Simulation summary

Compound & Symmetry & System & Theory & Remark & E$_{surf}$ [J/m²] \\
\hline
stannite Cu2ZnGeS4 & I-42m & (102) surface & r2SCAN meta-GGA & - & 0.57 \\
Cu$_2$ZnSnTe$_2$Se$_2$ & P1, no. 1 & (1$\bar{1}$0) surface & r2SCAN meta-GGA & may be polar & 0.41 \\
LiSbO3 & Pnna & (012) surface & r2SCAN meta-GGA & - & 1.29 \\
Y$_4$Pd$_3$Ga$_{16}$ & P4/mmm, no. 123 & (113) surface & r2SCAN meta-GGA & - & 1.06 \\